Computed values

DFT-PBEsol predicts that a two-dimensional (2D) nanosheet of ordered Hf₀.₅Zr₀.₅SSe has an electron affinity of 5.3 eV.
TPSS predicts that a two-dimensional (2D) nanosheet of Sb₆STe₈ (under an in-plane biaxial strain of +0.8%) has an electron affinity of 4.4 eV.
DFT-PBEsol gives a two-dimensional (2D) nanosheet of molybdenum dibromide dioxide (MoO₂Br₂) an electron affinity of 5.6 eV.
WC gives a two-dimensional (2D) nanosheet of arsenic telluride (As₂Te₃) (under an in-plane biaxial strain of +2.4%) an electron affinity of 4.4 eV.
hybrid DFT (HSE06) predicts that a sheet of In2TeSe (+1% biaxial strain in its plane) has an electron affinity of 3.6 eV.
r2SCAN+rVV10+SOC predicts that a sheet of MoTe2 has an electron affinity of 3.9 eV.
hybrid DFT (HSE06) predicts that a two-dimensional (2D) nanosheet of HfSnSe₂S₂ (uniaxial strain of +1.6% in the sheet plane, transverse to the shortest primitive vector) (remark: doubtful) has an electron affinity of 6.2 eV.
HSE06@PBE gives a two-dimensional (2D) nanosheet of ordered WS₁.₅Se₀.₅ (uniaxial strain of -1.5% parallel to the shortest primitive vector) (remark: doubtful) an electron affinity of 3.1 eV.